According to LAK on r2SCAN+rVV10 geometries, HfS₂ (P-3m1) with 11.1% of the Hf sites occupied by Re (1.7×10²¹ cm⁻³) (bulk layered host at its undoped r2SCAN+rVV10 lattice constants, regularly spaced neutral dopants, without spin-orbit effects) (remark: not checked against measurements) has a majority-spin Re d level center in the VB relative to the VBM of -0.24 eV, a bottom of the majority-spin Re d level in the valence band (above the valence band edge) of -0.54 eV, a top of the majority-spin Re-d-derived valence-band states above the valence band maximum of 0.01 eV, a fractional occupation of the majority-channel Re d level in the valence band of 100 % and a share on Re of the majority-spin Re d level in the valence band of 40 %.